Simulation summary

## Nb3Mo3AlSn in R3
r2SCAN results
E_form: -0.21 eV/atom